sapphire (Al2O3), N–vacancy complex (N_O–V_O), M_tot = 1 μ_B at q = 0, M_tot = 0 μ_B at q = -1 / DD-r2SCAN + one-dimensional multiphonon theory with HSE06 coupling (remark: such values missed their lab check badly, and real capture can be far faster) / electron-capture cross section of the 0 charge state at 300 K, direct multiphonon process: 1.1e-22 cm²
cubic GaAs, Sn–H complex (Sn_Ga–H_i), charge +1, spin 1/2, about C3v symmetry, nucleus: Ga with 4 As at 2.45 to 2.47 Å, 4.09 Å from the atom with the most spin, mean of 3 alike / DD-PBE0 on HSE06 geometries (remark: this charge is never the stable one; the isotropic part lacks core polarization) / ⁶⁹Ga isotropic hyperfine coupling: 19.6 MHz / b(⁶⁹Ga) (axial hf term, A∥ = a + 2b): 5.73 MHz
PH2 on the mixed aluminum/ruthenium-terminated RuAl (110) surface / rev-vdW-DF2 (remark: this method missed its lab check) / formation energy relative to PH3(g) and H2(g): -2.08 eV
β-Si3N4(0001) with 6.0 NH2 and 6.0 NH per nm², band of the C-C stretch of CH3 bonded to C (mixed with the N-C stretch of CH3 bonded to N; the higher in wavenumber of 2 such; 2 modes per cell) at the reacting site before the step N-Hf(NH2)(NEtMe)2* + NH3 → N-Hf(NH2)2(NEtMe)* + HNEtMe (earlier: Hf(NEtMe)4 binds at N-H and loses NEtMe as HNEtMe, then NH3 replaces the grafted group's NEtMe with NH2, releasing HNEtMe), 1.5 nm² cell / rev-vdW-DF2 (remark: such values missed their lab check in r2SCAN+rVV10) / harmonic band position averaged over modes with intensities as weights: 1025 cm⁻¹
a-GaZnO (Ga:Zn = 5:1), Ga atom (bonded to 4 O; 3.69 Å from the defect) at an O vacancy (charge 0; the missing O was bonded to 3 Ga; nearest metals Ga at 1.4 Å, Ga at 1.6 Å, Ga at 2.6 Å, Ga at 3.3 Å and Ga at 3.3 Å) / LAK on r2SCAN geometries (remark: such values missed their lab check; a learned potential made the glass; includes a lasting rearrangement of the glass) / C_Q (e²qQ/h) of ⁷¹Ga: -17.4 MHz
Al-doped orthorhombic Pbcn HfO2 with 12.5% of cation sites doped and charge-compensating O vacancies on 3.12% of O sites, epitaxial constraint: polar phase (001), biaxial strain 0%, orientation of lowest energy for this phase, 1 SQS, Hf28Al4O62 / r2SCAN+rVV10 / unit-cell volume per cation site: 36.03 Å^3 / in-plane film stress, averaged over the two in-plane directions (tensile > 0): 6.3 GPa
unsupported slab model of β-Ga2O3(100) built from 6 cation layers of the C2/m crystal, bare (2×1) cell, 1 Sc_Ga per 35 Å², dopants in the cation layer beneath the outermost one, indexed on a 12.2 × 3.0 × 5.8 Å cell / r2SCAN+rVV10 (remark: not checked against measurements) / dopant-induced mean bond-vector change of cation layer 1 (layers counted from the face near the dopants): 0.03 Å / dopant-induced mean bond-vector change of cation layer 2 (layers counted from the face near the dopants): 0.07 Å / dopant-induced mean bond-vector change of cation layer 3 (layers counted from the face near the dopants): 0.03 Å / dopant-induced mean bond-vector change of cation layer 4 (layers counted from the face near the dopants): 0.01 Å / dopant-induced mean bond-vector change of cation layer 5 (layers counted from the face near the dopants): 0.00 Å / dopant-induced mean bond-vector change of cation layer 6 (layers counted from the face near the dopants): 0.00 Å
pristine (-111) facet of m-HfO2, one impact of a neutral 25 eV He atom, projectile launched perpendicular to the surface, aimed to miss oxygen 1.2 Å deep by 0.80 Å and hafnium 1.2 Å deep by 1.59 Å, 0 K substrate, depths taken from the highest host atom, negative above it / r2SCAN molecular dynamics (remark: the total energy wasn't well conserved; one trajectory, not a mean) / increase in potential energy at t = 0.4 fs: 0.00 eV / increase in potential energy at t = 2.2 fs: 0.03 eV / increase in potential energy at t = 4.1 fs: 0.34 eV / increase in potential energy at t = 6 fs: 2.39 eV / increase in potential energy at t = 8.1 fs: 9.32 eV / increase in potential energy at t = 10.7 fs: 8.31 eV